First-principles data

Formula; System; Theory; Remark; Isotropic hyperfine constant a(²⁵Mg) [MHz]; Anisotropic ²⁵Mg hyperfine coupling constant b (A∥ = a + 2b) [MHz]
rock-salt MgO; Fe(Mg) center, charge -1, spin 3/2, about D2h symmetry, nucleus: Mg with 6 O at 2.00 to 2.11 Å, 4.22 Å from the atom with the most spin, mean of 4 alike; r2SCAN on HSE06 geometries; the isotropic part lacks core polarization; -0.84; -0.10